Q: What does HSE06 give for an Ag–Mg defect pair (Ag_Zn–Mg_Zn) in wurtzite zinc(II) oxide (P6₃mc, hexagonal) (charge +1, spin 1, about C1 symmetry, nucleus: Ag with 4 O at 2.08 to 2.13 Å, part of the defect and with the most spin)?
A: The Voronoi spin population of the atom is 0.605 electrons, the s contribution to the site's PAW-sphere spin magnetisation is -0.013 electrons, the l = 1 component of the spin population in the atom's PAW sphere is 0.010 electrons, the d-orbital spin population in the atom's PAW sphere is 0.587 electrons and the f-projected spin magnetization within the atom's PAW sphere is 0.001 electrons.